zinc-blende GeSi by r2SCAN => crystal density 3.92 g cm⁻³, E<sub>compound</sub> − E<sub>competing</sub> phases 13 meV per atom, cohesive energy 4.26 eV/atom
Ba<sub>2</sub>SrGe<sub>2</sub> (P2<sub>1</sub>/c) by r2SCAN => crystal density 4.69 g cm⁻³, E<sub>compound</sub> − E<sub>competing</sub> phases 32 meV per atom, cohesive energy 3.38 eV/atom, density of states at the Fermi level 0.53 per eV per atom
NbV2As3 (P-6m2) by r2SCAN => crystal density 6.84 g cm⁻³, cohesive energy 4.76 eV/atom, density of states at the Fermi level 0.315 per eV per atom
Zn<sub>3</sub>ZrS<sub>5</sub> (Pmc2<sub>1</sub>) by r2SCAN+rVV10 => crystal density 4.00 g cm⁻³, E<sub>compound</sub> − E<sub>competing</sub> phases 25 meV per atom, cohesive energy 4.16 eV/atom